Q: What does r²SCAN give for C on O's site next to a vacancy of O in HfZrO4 (space group Pc) (an ordered alloy, in its lowest form at each charge) (remark: not checked against measurements)?
A: The relaxation volume (charge -2, Fermi level at the valence band top) is 6.0 Å³, the relaxation volume (charge -2, Fermi level at the conduction band bottom) is 1.8 Å³, the slope of the formation energy with tensile biaxial strain in the (001) plane (charge -2, Fermi level at the valence band top) is -134 meV/% and the slope of the formation energy with tensile strain under uniaxial stress along [100] (charge -2, Fermi level at the valence band top) is 12 meV/%.